Computed values

[DFT-PBEsol] Ag2CuIn4 in C2/m, (110) surface, 4.1 Å film (remark: doubtful): density of states within about 0.2 eV of the Fermi level = 0.475 states/eV per atom
[PBEsol+DMFT] CoPd6Zn in P4/mmm, neutral Co vacancy, 32-atom cell: largest lasting moment of a d shell in the paramagnet = 1.886 μB, largest instantaneous moment of a d shell = 1.990 μB
[r2SCAN+SOC] Sr4Pt3Ga in Pmm2, orthorhombic, neutral Sr vacancy (VSr) (next to 6 Pt), 32-atom simulation cell: density of states within about 0.4 eV of the Fermi level = 0.443 states/eV per atom
[r2SCAN+rVV10] ScIn in P4/mmm, tetragonal, neutral Sc vacancy (VSc), 32-atom supercell, Sc-rich conditions: formation energy = 1.47 eV
[DFT-r2SCAN] Ag2CdSiTe4 in I-42m, tetragonal, (1 0 0) facet, film 12.5 angstroms in thickness: ionization energy = 5.64 eV
[DFT-r2SCAN] LaZr2NbO8 in C2, monoclinic, neutral O vacancy (VO) (3-fold site), 24-atom host supercell, chemical potentials taken from the elemental phases: formation energy = 5.66 eV
[SevenNet-0 (machine-learned potential)] Li2TiN2 in P-3m1, trigonal, neutral Ti vacancy (VTi), 45-atom host supercell, chemical potentials taken from the elemental phases: formation energy = 6.69 eV
[DFT-HSE06] BaSr2MgSi2O8 in P-3m1, trigonal, substitutional Ga on the Si site (GaSi), 1 out of 6: computed widest gap near the Fermi level = 5.633 eV, computed gap between filled and empty levels = 0.581 eV, net spin moment of the cell = 1 μB, largest spin moment on one atom = 0.602 μB
[DFT (LDA)] La3NiSi3 in Imm2, orthorhombic, (0 1 0) facet, film 10.8 angstroms in thickness: computed band gap = 0.00 eV
[vdW-DF3-opt2] Sc12TiIn3 in P4/mmm, tetragonal, substitutional Al on the In site (AlIn) (site 1 of 2), 1 out of 6: density of states within about 0.4 eV of the Fermi level = 1.428 states/eV per atom
[DFT-r2SCAN] Pd2CoCuO4 in P2/m, monoclinic: density of states within about 0.4 eV of the Fermi level = 0.344 states/eV per atom, spin polarisation near the Fermi level = -38.77 %, largest spin moment on one atom = 0.803 μB
[OFR2] Y4Ir2Pd in R-3m, rhombohedral (remark: doubtful: it includes the strain energy of another functional's geometry): formation energy = -0.85 eV/atom
[DSH] GeS2 (germanium disulphide) in I-42d, tetragonal, substitutional Cd on the Ge site (CdGe), 1 out of 10: computed widest gap near the Fermi level = 3.055 eV, computed gap between filled and empty levels = 0.000 eV, net spin moment of the cell = 2 μB, largest spin moment on one atom = 0.269 μB; vs observed: undoped GeS2 (amorphous): optical gap 3.2 eV (298 K, approximate)
[DFT-r2SCAN] Zr4CO in Pnc2, orthorhombic, neutral O self-interstitial (O_i), 24-atom simulation cell: density of states within about 0.4 eV of the Fermi level = 0.598 states/eV per atom
[DFT-HSE06] SnGeSi6 in P3m1, trigonal, neutral interstitial O atom (O_i), 32-atom simulation cell: computed widest gap near the Fermi level = 0.324 eV, computed gap between filled and empty levels = 0.324 eV
[DFT-r2SCAN] Ag3ScAl2O6 in C2/m: density = 6.045 g/cm³, mean distance to the nearest neighbour = 1.983 Å, lattice constant a = 5.173 Å, lattice constant b = 8.961 Å, lattice constant c = 6.384 Å, β of the conventional cell = 105.7 °